First-principles data

DFT-r2SCAN predicts that cleavage fracture on (100) planes in orthorhombic Mo2C [Pbcn, No. 60] (ζ-Fe2N structure, a < c < b, split atomic plane distributed over both halves, C outermost on each face) (remark: this cut was chosen for its relaxed work, and a flat one may break fewer bonds) has a traction (at a rigid opening of 1.4 Å) of 27.8 GPa, a traction (at a rigid opening of 1.9 Å) of 13.0 GPa, a traction (at a rigid opening of 2.6 Å) of 3.89 GPa and a traction (at a rigid opening of 3.6 Å) of 0.85 GPa.
DFT-r2SCAN predicts that cleavage along a (111) plane doped with S at Rh sites in cubic Rh [Fm-3m, No. 225] (sulfur sheet concentration 4.0/nm², equivalent to 1 in every 4 primitive planar cells, neutral supercell, split at an interlayer distance of 2.19 Å) (remark: r2SCAN probably overstates the clean faces' magnetism) has a traction (at a rigid opening of 0.25 Å) of 22.8 GPa, a traction (at a rigid opening of 0.45 Å) of 26.6 GPa, a traction (at a rigid opening of 0.9 Å) of 20.4 GPa, a traction (at a rigid opening of 1.4 Å) of 11.6 GPa and a traction (at a rigid opening of 2.2 Å) of 3.89 GPa.
DFT-r2SCAN predicts that cleavage through a sheet of Ta on Ru sites in the (0001) plane of Ru [P63/mmc] (3.95 Ta per nm² or 1 per 4 primitive cells of the plane, neutral cell, cut between atomic planes 2.13 Å apart) has a traction (at a rigid opening of 0.25 Å) of 31.4 GPa, a traction (at a rigid opening of 0.45 Å) of 38.4 GPa, a traction (at a rigid opening of 0.55 Å) of 39.1 GPa, a traction (at a rigid opening of 0.65 Å) of 38.6 GPa, a traction (at a rigid opening of 0.9 Å) of 34.3 GPa and a traction (at a rigid opening of 1.4 Å) of 22.0 GPa.
DFT-PBEsol gives cleavage along a (0001) plane doped with Cr at Co sites in hexagonal Co [P63/mmc, No. 194] (chromium sheet concentration 4.78/nm², equivalent to 1 in every 4 primitive planar cells, neutral supercell, split at an interlayer distance of 1.98 Å) a traction (at a rigid opening of 2.2 Å) of 6.59 GPa.
DFT-r2SCAN gives brittle cleavage on a (001) plane containing an interstitial oxygen layer in tetragonal MoSi2 [I4/mmm, No. 139] (C11b structure, 2.44 O per nm² or 1 per 4 primitive cells of the plane, charge-neutral cell, cleaved between atomic planes 1.33 Å apart, Si-terminated on both sides) a traction (at a rigid opening of 0.25 Å) of 23.1 GPa, a traction (at a rigid opening of 0.45 Å) of 29.2 GPa, a traction (at a rigid opening of 0.56 Å) of 29.8 GPa, a traction (at a rigid opening of 0.65 Å) of 29.5 GPa, a traction (at a rigid opening of 0.9 Å) of 26.6 GPa and a traction (at a rigid opening of 1.4 Å) of 14.7 GPa.
DFT-r2SCAN gives cleavage fracture on (10-11) planes in hexagonal MoP [P-6m2, No. 187] (WC-type lattice, fracture surfaces ending in Mo and P respectively, their top layers 1.75 Å apart in the bulk) (remark: r2SCAN probably overstates the clean faces' magnetism) a traction (at a rigid opening of 1.05 Å) of 23.7 GPa, a traction (at a rigid opening of 1.4 Å) of 14.2 GPa, a traction (at a rigid opening of 1.9 Å) of 6.43 GPa, a traction (at a rigid opening of 2.6 Å) of 2.39 GPa and a traction (at a rigid opening of 3.6 Å) of 0.65 GPa.
DFT-r2SCAN gives cleavage fracture on (10-11) planes in hexagonal Hf [P63/mmc, No. 194] (bulk interplanar distance at the cut d = 2.02 Å) (remark: r2SCAN probably overstates the clean faces' magnetism) a traction (at a rigid opening of 1.4 Å) of 15.5 GPa, a traction (at a rigid opening of 1.9 Å) of 11.5 GPa, a traction (at a rigid opening of 2.6 Å) of 6.58 GPa and a traction (at a rigid opening of 3.6 Å) of 2.31 GPa.
r2SCAN+rVV10 predicts that cleavage on the (0001) plane of HfS2 [P-3m1] (1T polytype, cut between atomic planes 3.00 Å apart, with S outermost on both sides) has a traction (at a rigid opening of 1.05 Å) of 1.30 GPa, a traction (at a rigid opening of 1.4 Å) of 1.02 GPa, a traction (at a rigid opening of 1.9 Å) of 0.68 GPa, a traction (at a rigid opening of 2.6 Å) of 0.39 GPa and a traction (at a rigid opening of 3.6 Å) of 0.20 GPa.
DFT-r2SCAN gives cleavage fracture on (001) planes in orthorhombic ZrSi2 [Cmcm, No. 63] (C49, cell axes c < a < b, cleavage between planes separated by 1.83 Å, each surface exposing both Zr and Si) a traction (at a rigid opening of 1.05 Å) of 16.4 GPa, a traction (at a rigid opening of 1.4 Å) of 8.46 GPa, a traction (at a rigid opening of 1.9 Å) of 4.14 GPa, a traction (at a rigid opening of 2.6 Å) of 2.03 GPa and a traction (at a rigid opening of 3.6 Å) of 0.75 GPa.
DFT-r2SCAN predicts that cleavage on the (11-20) plane of Pd2Al3 [P-3m1] (D513 structure, cut between atomic planes 2.11 Å apart, with Pd and Al outermost on both sides) has a traction (at a rigid opening of 0.15 Å) of 11.2 GPa, a traction (at a rigid opening of 0.3 Å) of 17.4 GPa, a traction (at a rigid opening of 0.45 Å) of 20.1 GPa, a traction (at a rigid opening of 0.6 Å) of 20.6 GPa, a traction (at a rigid opening of 0.8 Å) of 19.3 GPa and a traction (at a rigid opening of 1.05 Å) of 16.3 GPa.
DFT-r2SCAN gives cleavage fracture on (100) planes in tetragonal TiAl3 [I4/mmm, No. 139] (D0₂₂ structure, cleaved between planes 1.91 Å apart, both faces terminated by Ti and Al) (remark: r2SCAN probably overstates the clean faces' magnetism) a traction (at a rigid opening of 1.05 Å) of 22.2 GPa, a traction (at a rigid opening of 1.4 Å) of 16.4 GPa, a traction (at a rigid opening of 1.9 Å) of 8.30 GPa, a traction (at a rigid opening of 2.6 Å) of 2.65 GPa and a traction (at a rigid opening of 3.6 Å) of 0.71 GPa.